Ge1 Pb1 S1 Se1 [Pm, no. 6] | PBE0 | calculated bandgap energy: 1.78 eV
CuAu-ordered GaAlN2 [P-4m2] | HSE06 hybrid DFT (remark: doubtful: the result may owe much to the strain of another method's geometry) | calculated bandgap energy: 4.43 eV
Ge1 N8 Si4 Zr1 [R3m, no. 160] | PW91 | calculated bandgap energy: 1.32 eV
ordered HgSe0.5Te0.5 [P-4m2, no. 115] | HSE06 hybrid DFT | calculated bandgap energy: 0.00 eV